[PBEsol] AgCo8NiPt2 in P2/m, +2% uniaxial deformation along [010]: volume = 11.9 Å³ per atom